Simulation summary

Q: What does r²SCAN give for CaMnOS [Cmc21]?
A: The volume is 18 A^3/atom.

Q: What does r²SCAN give for the calcium rhodium germanide Ca4RhGe [No. 15]?
A: The plasma frequency is 2.18 eV, the Fermi-surface rms average of vF is 3.24 ×10⁵ m/s, the λ × ρ0 is 36.4 ×10⁻¹⁶ Ω m², the lowest plasma frequency ωp is 1.79 eV, the maximum Drude plasma frequency is 2.70 eV and the ρ × λ (best axis) is 26.6 ×10⁻¹⁶ Ω m².

Q: What does r²SCAN give for the lanthanum manganese germanide LaMnGe3 [No. 107]?
A: The mean Bader atomic volume of lanthanum is 22.3 Å³, the mean Bader atomic volume of manganese is 14.1 Å³ and the mean Bader atomic volume of germanium is 21.5 Å³.

Q: What does r²SCAN give for intermetallic ScZr3 [No. 44]?
A: The perceptual lightness L* is 83, the a* is 0.00, the b* coordinate in CIELAB colour space is 2 and the C*ab is 2.

Task: estimate the r²SCAN result for Li3Nd2(BO3)3 [No. 14].
Answer: single-crystal elastic constant C44 44.8 GPa, single-crystal elastic constant C55 39.5 GPa, single-crystal elastic constant C66 54.0 GPa, single-crystal elastic constant C15 -1.1 GPa, single-crystal elastic constant C25 -3.0 GPa and single-crystal elastic constant C35 -0.5 GPa

Q: What does r²SCAN give for the yttrium cobalt platinum silicide Y2CoPtSi4 [No. 38]?
A: The plasma frequency is 4.62 eV, the Fermi-surface rms average of vF is 5.66 ×10⁵ m/s, the λ × ρ0 is 14.2 ×10⁻¹⁶ Ω m², the lowest plasma frequency ωp is 2.66 eV, the maximum Drude plasma frequency is 5.50 eV and the ρ × λ (best axis) is 9.90 ×10⁻¹⁶ Ω m².

Q: What does r²SCAN+U give for FeMoF5 [C2/c]?
A: The mean Bader atomic volume of iron is 10.5 Å³, the mean Bader atomic volume of molybdenum is 13.2 Å³ and the mean Bader atomic volume of fluorine is 15.4 Å³.

Task: estimate the r²SCAN result for intermetallic WNi2Pd5 [No. 55].
Answer: density of states at the Fermi level with spin-orbit coupling 0.58 per eV per atom